Computed values

At the ωB97M-V//r2SCAN+rVV10 level, acetone adsorbed on amorphous SiO2 with 2.1 OSiMe3 and 2.1 OH per nm² (adsorbed as the whole molecule, 0.69 per square nanometre) (remark: not checked against measurements; distant slab atoms move, so it may depend on the cell's size; one small patch, and a learned potential made the glass; the surface is metastable, as it has a lower form; at best metastable, as a reacted form is lower in r2SCAN+rVV10) shows an adsorption energy (negative if bound) of -0.73 eV.
According to r2SCAN+rVV10, SF6 on OH/H-terminated Si(100)-(2×1), one of each per dimer, with the OH groups all on one side of the dimer row (adsorbed as the whole molecule, 0.85 per square nanometre) (remark: not checked against measurements; at best metastable, as a reacted form is lower in r2SCAN+rVV10) has an adsorption energy (negative if bound) of -0.26 eV.